Formula & Space group & System & Method & Cleavage energy E$_{cl}$ [J m-2] \\
\hline
CdZnCl4 & C2/m & sheet, 1 layer & MACE-MPA-0+D3(BJ) (machine-learned potential) & 0.21 \\